Simulation summary

[r2SCAN] Mg5SrP4 (space group P-3m1, trigonal): a = 4.222 Å, lattice parameter c = 13.80 Å, density = 2.597 g/cc, average nearest-neighbor distance ⟨dNN⟩ = 2.644 Å
[SCAN] Cu2ScYGe2 (space group P3m1, trigonal) (remark: doubtful: it includes the strain energy of another functional's geometry): E_f = -0.78 eV per atom
[HISS] Mo2RhPt (space group Pmmm): theoretical electronic band gap = 0.00 eV
[HSEsol] Ti2In (space group Cmcm) (remark: without LO-TO splitting): maximum zone-center phonon frequency (no LO-TO splitting) = 297 cm⁻¹
[HSE06] Ag2Au2CaBa (space group P-3m1, trigonal): theoretical electronic band gap = 0.00 eV
[AM05] TaSnGe2 (space group Pmc21, orthorhombic): E_f = 0.27 eV per atom
[AM05] AlCsSe3 (space group Cc, monoclinic), -0.8% biaxial strain in the (001) plane: volume = 33.7 Å³ per atom
[PBEsol+D3(BJ)] Na5HBr3F (space group Cm, monoclinic): theoretical electronic band gap = 3.85 eV
[vdW-DF-cx] CrHfSi2C4 (space group P3m1, trigonal), on the lattice of HfTaSi2C4: largest local spin magnetic moment μ_spin = 1.956 Bohr magnetons
[PBEsol] Zn2CdTe3 (space group Cc, monoclinic), +1.5% biaxial strain in the (001) plane, other dimensions held: lowest Γ-point phonon frequency excluding acoustic modes (imaginary reported as negative) = 36.55 cm⁻¹
[WC] Mg2CaP2 (space group P-3m1, trigonal): effective mass of electrons = 0.40 m0
[HSE06] Zn3Pt2Sc (space group P6/mmm, hexagonal): DOS within ~0.2 eV of EF = 0.499 states/eV per atom, GH = 50.71 GPa, E_VRH = 135.5 GPa, elastic constant C11 = 193.1 GPa, elastic constant C12 = 108.9 GPa, elastic constant C13 = 90.89 GPa
[HSE06] Zn2CdHgTe4 (space group P-4m2, tetragonal) (remark: doubtful: it includes the strain energy of another functional's geometry): E_f = -0.51 eV per atom
[HSE06+D3(BJ)] Ge2Te2SSe (space group Cm, monoclinic): E_mix (ref. Ge2S3Se and Ge2Te3Se, both Cm) = 16.93 meV/atom
[TASK] ScLi2O2F (space group P-3m1, trigonal) (remark: doubtful): effective mass of electrons = 1.42 m0
[PBEsol] Mg4CsSb3 (space group P4/mmm, tetragonal): E_f = -0.50 eV per atom
[HSEsol] Ru5Pt3 (space group Amm2): DOS within ~0.2 eV of EF = 0.893 states/eV per atom
[PBEsol] Si4GeC3 (space group P-43m, cubic): volume = 12.6 Å³ per atom
[r2SCAN] NbHfF6 (space group Fm-3m, cubic) (remark: doubtful: a missing or small moment may come from starting with too little spin, or none): lowest Γ-point phonon frequency excluding acoustic modes (imaginary reported as negative) = 66.38 cm⁻¹
[LDA] ScZn2SbS5O (space group P1): effective mass of electrons = 0.99 m0
[r²SCAN0] Rb2SiP2 (space group Ibam, orthorhombic): theoretical lowest direct bandgap = 3.436 eV
[SevenNet-l3i5 (machine-learned potential)] PtPd5Fe2 (space group I4/mmm, tetragonal): E_f = -0.15 eV per atom
[PET-OMAD-S (machine-learned potential)] Ca2BN2Cl (space group R-3m, rhombohedral): B0 = 59 GPa
[r²SCAN+D3(BJ)] Ca3Sb2S4Te2 (space group R-3m), -1.5% biaxial strain in the (0001) plane: volume = 25.7 Å³ per atom
[PBEsol] BaIn2 (space group Imma) (remark: without LO-TO splitting): maximum zone-center phonon frequency (no LO-TO splitting) = 141 cm⁻¹
[HSE06] HgBeS2 (space group P-4m2, tetragonal), -2.25% uniaxial strain along [001]: theoretical lowest direct bandgap = 2.057 eV
[r²SCAN+rVV10] GaIr3Y2 (space group R-3m, rhombohedral): DOS within ~0.2 eV of EF = 0.533 states/eV per atom
[r²SCAN+D3(BJ)-ATM] Hf3TaN4 (space group Pmm2): DOS within ~0.2 eV of EF = 0.309 states/eV per atom
[r2SCAN] TaRh (space group Cmcm): DOS within ~0.2 eV of EF = 0.661 states/eV per atom, Fermi-surface average of vF = 3.905 10⁵ m/s, isotropically averaged Drude plasma energy = 4.465 eV, direction-averaged ρλ = 11.75 10⁻¹⁶ Ω m²
[PET-OMAD-S+D3(BJ) (machine-learned potential)] InAlN2 (space group R-3m), +3.6% biaxial strain in the (0001) plane: lattice thermal conductivity (κxx + κyy + κzz)/3 at 300 K = 6.779 W/mK, κL (⊥ c, 300 K) = 5.904 W/mK, lattice thermal conductivity in the c direction at 300 K = 8.528 W/mK, mean phonon thermal conductivity κph at 300 K, excluding phonon-isotope scattering = 6.782 W/mK
[SCAN0] Mg3HgO4 (space group Pmmm): theoretical electronic band gap = 2.29 eV
[HSE06] CdCaGe (space group P4/nmm, tetragonal): DOS within ~0.2 eV of EF = 0.136 states/eV per atom, GH = 31.81 GPa, E_VRH = 79.11 GPa, elastic constant C11 = 101.4 GPa, elastic constant C12 = 20.67 GPa, elastic constant C13 = 30.33 GPa